## 4H-SiC [P6_3mc], carbon on the silicon site paired with silicon on the carbon site (CSi–SiC), 4H polytype, charge 0, Cs symmetry
RPBE at r2SCAN's lattice results
average C–C bond length over 3 bonds to the defect C: 1.648 Å
Si–C bond length at the defect: 1.851 Å

## product complex of the gas-phase silylation Ir(MeCp)(chd) + SiH4 → Ir(SiH3)(chd) + MeCpH, singlet; MeCpH: 1-methylcyclopentadiene, chd: 1,3-cyclohexadiene
r2SCAN-D4//ωB97X-D3(BJ) results
remark: not checked against measurements
relative enthalpy at 298 K (vs. separated reactants): -26.4 kJ/mol